Computed values

* trigonal Al2InP2Sb(11-20) surface (P3m1, No. 156), d_slab = 6.1 Å: DFT-PBEsol E_surf 0.60 J m-2
* Co3Zn (R-3m), (11-20) surface, 3.8 Å film: SevenNet-l3i5 (machine-learned potential) E_surf 2.05 J m-2
* Mg2Y3Sc (P4/mmm), (101) surface, 10.4 Å film: hybrid DFT (HSE06) (remark: doubtful: it includes the strain energy of another functional's geometry) E_surf 1.06 J m-2
* cubic BaIr2(001) surface (P4332, No. 212), d_slab = 10.0 Å: hybrid DFT (HSE06) (remark: doubtful: it includes the strain energy of another functional's geometry) E_surf 1.29 J m-2
* rhombohedral Co3Rh2Ru2(11-20) surface (R3m, No. 160), d_slab = 5.2 Å: DFT (r2SCAN) (remark: doubtful) E_surf 2.50 J m-2
* InGa2As2Sb (I-4m2), (100) surface, 10.5 Å film: DFT-PBEsol E_surf 0.58 J m-2
* orthorhombic K2PdS2(100) surface (Immm, No. 71), d_slab = 7.2 Å: MACE-MPA-0 (machine-learned potential) E_surf 0.63 J m-2
* triclinic O7Ti2V2(010) surface (P-1, No. 2), d_slab = 5.0 Å: hybrid DFT (HSE06) (remark: doubtful: the reference from which the result counts may be unsound) E_surf 0.62 J m-2